overall reaction TiI4(g) + 4 SiH2Cl2(g) = TiSi2(s) + 2 SiI2(g) + 8 HCl(g) | rev-vdW-DF2 (remark: this method missed its lab check, putting depositions too far uphill) | electronic contribution to the reaction energy: 8.59 eV | reaction free energy at 200 °C with each gas at 1 bar: 5.26 eV | reaction free energy at 300 °C with each gas at 1 bar: 4.61 eV | reaction free energy at 400 °C with each gas at 1 bar: 3.96 eV
reaction CoCp2(g) + 20 H2O(g) → Co(s) + 10 CO2(g) + 25 H2(g) | optB88-vdW//rev-vdW-DF2 (remark: this method missed its lab check, putting depositions too far uphill) | electronic contribution to the reaction energy: 6.37 eV | reaction free energy at 200 °C with each gas at 1 bar: -4.78 eV | reaction free energy at 300 °C with each gas at 1 bar: -6.21 eV | reaction free energy at 400 °C with each gas at 1 bar: -7.71 eV
reaction MoI4(g) + 4 SiH3N(CH3)2(g) → MoSi2(s) + 4 CH3NCH2(g) + 2 SiI2(g) + 8 H2(g) | RPBE//rev-vdW-DF2 (remark: this method missed its lab check, putting depositions too far uphill) | electronic contribution to the reaction energy: 4.43 eV | reaction free energy at 200 °C with each gas at 1 bar: -1.93 eV | reaction free energy at 300 °C with each gas at 1 bar: -3.04 eV | reaction free energy at 400 °C with each gas at 1 bar: -4.17 eV
reaction Hf(N(CH3)2)3Cp(g) + SiH3N(CH3)2(g) → HfSi(s) + CH3NCH2(g) + 4 C2H4(g) + 3 HCN(g) + 4 H2(g) | rev-vdW-DF2 (remark: this method missed its lab check, putting depositions too far uphill) | electronic contribution to the reaction energy: 9.62 eV | reaction free energy at 200 °C with each gas at 1 bar: 1.60 eV | reaction free energy at 300 °C with each gas at 1 bar: 0.17 eV | reaction free energy at 400 °C with each gas at 1 bar: -1.26 eV
reaction Rh(cod)Cp(g) + 5/18 (CH3)3CNH2(g) → Rh(s) + cod(g) + 35/18 CH3CCH(g) + 5/18 HCN(g), cod: 1,5-cyclooctadiene | r²SCAN+rVV10//rev-vdW-DF2 (remark: this method missed its lab check, putting depositions too far uphill) | electronic contribution to the reaction energy: 4.10 eV | reaction free energy at 200 °C with each gas at 1 bar: 2.07 eV | reaction free energy at 300 °C with each gas at 1 bar: 1.68 eV | reaction free energy at 400 °C with each gas at 1 bar: 1.30 eV
the reaction Ru(EtCp)(dmpd)(g) + 13/3 HCHO(g) → Ru(s) + 7 C2H2(g) + 13/3 CO(g) + 22/3 H2(g), dmpd: 2,4-dimethylpentadienyl | r²SCAN+rVV10//rev-vdW-DF2 (remark: this method missed its lab check, putting depositions too far uphill) | electronic contribution to the reaction energy: 20.57 eV | reaction free energy at 200 °C with each gas at 1 bar: 9.25 eV | reaction free energy at 300 °C with each gas at 1 bar: 7.31 eV | reaction free energy at 400 °C with each gas at 1 bar: 5.35 eV
the reaction W(CH3)6(g) + NH3(g) → W(s) + HCN(g) + 5 CH4(g) | rev-vdW-DF2 (remark: this method missed its lab check, putting depositions too far uphill) | electronic contribution to the reaction energy: -4.03 eV | reaction free energy at 200 °C with each gas at 1 bar: -6.64 eV | reaction free energy at 300 °C with each gas at 1 bar: -7.15 eV | reaction free energy at 400 °C with each gas at 1 bar: -7.65 eV
reaction Mo(CH2CHCH2)Cp(CO)2(g) + 7 N2H4(g) → Mo(s) + CH3CHCH2(g) + 5 HCN(g) + 2 CO(g) + 9 NH3(g) | RPBE//rev-vdW-DF2 (remark: this method missed its lab check, putting depositions too far uphill) | electronic contribution to the reaction energy: -3.33 eV | reaction free energy at 200 °C with each gas at 1 bar: -10.99 eV | reaction free energy at 300 °C with each gas at 1 bar: -12.40 eV | reaction free energy at 400 °C with each gas at 1 bar: -13.81 eV
reaction Pt(CH3)2(cod)(g) + 10 NH3(g) → Pt(s) + 10 HCN(g) + 19 H2(g), cod: 1,5-cyclooctadiene | RPBE//rev-vdW-DF2 (remark: this method missed its lab check, putting depositions too far uphill) | electronic contribution to the reaction energy: 20.76 eV | reaction free energy at 200 °C with each gas at 1 bar: 4.96 eV | reaction free energy at 300 °C with each gas at 1 bar: 2.57 eV | reaction free energy at 400 °C with each gas at 1 bar: 0.12 eV